{"formula": "ferroelectric orthorhombic (Pca2_1) Hf₀.₅Zr₀.₅O₂(111) sandwiched between short-circuited Rh(111) electrodes", "case": "6 cation planes thick, ordered alloy, fcc Rh strained to fit the film, abrupt single-domain model, polarization counted from cubic fluorite, with 1/2 O removed for each outermost cation at its top interface, polarized away from the top interface", "xc": "PBEsol on r²SCAN+rVV10 geometries", "remark": "not checked against measurements; includes any change in the interface's reconstruction", "formation energy of the O-deficient interface from the stoichiometric one, referenced to O₂ at 0 K without correction [eV per O removed]": 3.12}
{"formula": "zero-bias junction of FE Hf₀.₅Zr₀.₅O₂(001) (Pca2_1) with O-terminated IrO₂(100) on both sides", "case": "8 cation planes thick, ordered alloy, rutile IrO2 strained to fit the film, abrupt single-domain model, polarization counted from cubic fluorite, with 1 O removed for each outermost cation at its top interface, polarized away from the top interface", "xc": "LDA on r²SCAN+rVV10 geometries", "remark": "not checked against measurements; an electrode reconstructed; the reference film became distorted at an interface; includes any change in the interface's reconstruction", "formation energy of the O-deficient interface from the stoichiometric one, referenced to O₂ at 0 K without correction [eV per O removed]": 3.43}